Calculated properties

indium monoselenide (0001) (P-6m2)/gallium arsenide (111)B (F-43m) heterointerface by r2SCAN+rVV10 with HSE06 band edges -> valence band lineup (InSe measured from GaAs) -1.33 eV, conduction band lineup (InSe measured from GaAs) -1.54 eV
Y3TaO7(010) (C222_1)/Bi2GeO5(100) (Cmc2_1) heterointerface by r2SCAN+rVV10 with HSE06 band edges -> valence band lineup (Y3TaO7 measured from Bi2GeO5) -0.13 eV
junction between AlSb0.1875As0.8125 and Cd0.1875Mg0.8125S0.9375Te0.0625, strained to Ge (110) by HSE06+SOC -> valence band lineup (AlSb0.1875As0.8125 measured from Cd0.1875Mg0.8125S0.9375Te0.0625) 1.776 eV, theoretical bandgap of AlSb0.1875As0.8125 1.399 eV, theoretical bandgap of Cd0.1875Mg0.8125S0.9375Te0.0625 3.190 eV
barium molybdate (001) (I4_1/a)/germanium(100) (Fd-3m) heterointerface by r2SCAN+rVV10 with HSE06 band edges -> valence band lineup (BaMoO4 measured from Ge) -4.82 eV, conduction band lineup (BaMoO4 measured from Ge) 0.03 eV
iridium ditelluride/silicon(100) Schottky junction by DFT-r2SCAN -> interface energy per unit area 0.52 J/m^2
I4/mcm Zr2Ni(110) on P21/c La2Si2O7(001) by r2SCAN+rVV10 with HSE06 band edges (remark: this method failed a lab check: a barrier's change between two metals on one substrate) -> electron barrier height 2.58 eV, hole barrier height 4.37 eV
In0.6875Al0.25Ga0.0625As/Al0.1875Ga0.8125As0.6875Sb0.3125 on GaP0.3125Sb0.6875(001) by HSE06+SOC -> conduction band lineup (Al0.1875Ga0.8125As0.6875Sb0.3125 measured from In0.6875Al0.25Ga0.0625As) 0.319 eV, valence band lineup (In0.6875Al0.25Ga0.0625As measured from Al0.1875Ga0.8125As0.6875Sb0.3125) -0.350 eV, theoretical bandgap of In0.6875Al0.25Ga0.0625As 0.907 eV, theoretical bandgap of Al0.1875Ga0.8125As0.6875Sb0.3125 0.877 eV
amorphous AlSmO3 on GaN by dielectric-dependent PBE0 (remark: a learned potential made the glass; 4f levels left out) -> theoretical electronic band gap of the insulating layer 6.228 eV
tungsten/beryllium telluride (001) Schottky junction by DFT-r2SCAN -> interface energy per unit area 2.37 J/m^2
single-layer bismuth oxybromide/hafnium nitride (100) interface by r2SCAN+rVV10 with HSE06 band edges (remark: this method failed a lab check: a barrier's change between two contacts, against spectra) -> hole barrier height 3.998 eV
P21/c GeS2(001) on R-3m NaYS2(0001) by r2SCAN+rVV10 -> ideal work of separation 0.30 J/m^2, shortest interatomic distance across the interface 2.75 Å, interface dipole 0.91 eV
titanium monosilicide/silicon(100) Schottky junction, with interfacial Ga by DFT-r2SCAN -> interface energy per unit area 1.50 J/m^2
molybdenum monoboride (001) (I4_1/amd) on a boron nitride (100) (F-43m) substrate by r2SCAN+rVV10 with HSE06 band edges (remark: this method failed a lab check: a barrier's change between two metals on one substrate) -> electron barrier height 3.51 eV, hole barrier height 2.28 eV
sodium iodide (100) (Fm-3m) deposited on lead(II) oxide (100) (Pbcm) by r2SCAN+rVV10 -> ideal work of separation 0.20 J/m^2, shortest interatomic distance across the interface 3.74 Å, interface dipole 0.11 eV
copper indium telluride (110) (I-42d)/copper(I) iodide (110) (F-43m) heterointerface by r2SCAN+rVV10 with dielectric-dependent hybrid r2SCAN band edges (remark: not checked against measurements) -> valence band lineup (CuInTe2 measured from CuI) 0.75 eV, conduction band lineup (CuInTe2 measured from CuI) -1.41 eV
AlInP2(112) (P-4m2) [zincblende (110)]/aluminum arsenide (110) (F-43m) heterointerface by r2SCAN+rVV10 (remark: not checked against measurements) -> valence band lineup (AlInP2 measured from AlAs) -0.06 eV, conduction band lineup (AlInP2 measured from AlAs) 0.07 eV
bismuth(0001) (R-3m) deposited on silver sulfate (001) (Fddd) by r2SCAN+rVV10 (remark: this method failed a lab check: work of separation) -> ideal work of separation 0.57 J/m^2
P63/mmc BaAgP(10-12) on F-43m TaRuSb(110) by r2SCAN+rVV10 -> ideal work of separation 1.99 J/m^2, shortest interatomic distance across the interface 2.56 Å, interface dipole -1.33 eV
argon(100) (Fm-3m) deposited on silver copper sulfide (010) (Cmcm) by r2SCAN+rVV10 -> ideal work of separation 0.17 J/m^2, shortest interatomic distance across the interface 3.41 Å, interface dipole -0.30 eV
C54-TiSi2(010) contact on Si(001) with Te_Si at the interface, 1.35×10¹⁴/cm² by DFT-HSE06 (remark: a nearly equal site gives another shift; the contact is strongly strained; an idealized interface; the same calculation in r2SCAN failed its lab check) -> energy on the substitutional site in the interior of Si relative to the main interface site 2.26 eV, E_rel (substitutional, Si atomic layer 3, main interface site = 0) 0.03 eV, layer-resolved impurity site energy, silicon site, atomic layer 2 of TiSi2 (C54 phase), vs. main interface site 0.00 eV, energy required to move the impurity from the main interface site to a substitutional Si site in bulk C54-TiSi2 0.70 eV
hafnium oxide–largely disordered Be3Ir interface, with 7 interfacial O atoms per nm² by DFT-r2SCAN (remark: a learned potential made the glass; this method failed its lab check) -> eWF 3.659 eV
indium(I) iodide (010) (Cmcm) deposited on calcium selenide (100) (Fm-3m) by r2SCAN+rVV10 -> ideal work of separation 0.36 J/m^2, shortest interatomic distance across the interface 3.35 Å, interface dipole 0.16 eV
aluminum diboride (10-12) (P6/mmm) on a Sr3As4(010) (Fdd2) substrate by r2SCAN+rVV10 with HSE06 band edges (remark: this method failed a lab check: a barrier's change between two metals on one substrate) -> electron barrier height 0.73 eV, hole barrier height 0.40 eV
TaNi2Ga/3C-SiC(110) Schottky junction by DFT-r2SCAN -> interface energy per unit area 1.74 J/m^2
silica–CuIr interface by r2SCAN with HSE06 band edges (remark: a learned potential made the glass; doubtful) -> hole barrier height 5.006 eV
hafnium(10-11) (P6_3/mmc) deposited on SrP(10-10) (P-62m) by r2SCAN+rVV10 (remark: this method failed a lab check: work of separation) -> ideal work of separation 2.33 J/m^2
amorphous Si0.8In0.2O1.9 on 4H-SiC by dielectric-dependent PBE0 (remark: a learned potential made the glass) -> theoretical electronic band gap of the insulating layer 7.092 eV
Al0.1875Ga0.8125As0.4375Sb0.5625/In0.375Ga0.625As on InP(001) by HSE06+SOC -> conduction band lineup (In0.375Ga0.625As measured from Al0.1875Ga0.8125As0.4375Sb0.5625) -0.668 eV, valence band lineup (Al0.1875Ga0.8125As0.4375Sb0.5625 measured from In0.375Ga0.625As) 0.307 eV, theoretical bandgap of Al0.1875Ga0.8125As0.4375Sb0.5625 0.962 eV, theoretical bandgap of In0.375Ga0.625As 0.602 eV
Ti2Ga on AlGaAs2(110) by r2SCAN with HSE06 band edges (remark: this method failed its lab check) -> electron barrier height 0.76 eV, hole barrier height 0.98 eV
magnesium oxide (110) (rock salt structure) covered by tungsten(110) by r2SCAN+rVV10 -> interlayer distance at the interface 2.25 Å
hafnium silicate–Ti3Ta interface by DFT-r2SCAN (remark: a learned potential made the glass) -> separated-electrode WF 3.547 eV, W_sep (unrelaxed) 3.177 J/m^2
copper(I) iodide (110) (F-43m) deposited on scandium tantalate (110) (P2/c) by r2SCAN+rVV10 -> ideal work of separation 0.33 J/m^2, shortest interatomic distance across the interface 1.95 Å, interface dipole 0.46 eV